DFT results

Within transition-state theory on r2SCAN+rVV10, the reaction C3H3N2* + H* → imidazole at a full inhibitor layer of imidazole (bound by imidazole + OH* → C3H3N2* + H2O; 3.3 per nm²) on amorphous HfO2 with 6.7 OH per 100 Å² of surface (cell footprint 1.19 nm²) (remark: this method missed its lab check on layers' densities and losses; one patch of a glass that a learned potential made; other bonds change too; the loss may only thin the layer) is found to have a log10(r_net / s⁻¹) per site at 150 °C, competing reactions neglected of -4.7, a log10(r_net / s⁻¹) per site at 250 °C, competing reactions neglected of -0.4, a log10(r_net / s⁻¹) per site at 350 °C, competing reactions neglected of 2.6 and a log10(r_net / s⁻¹) per site at 450 °C, competing reactions neglected of 4.6.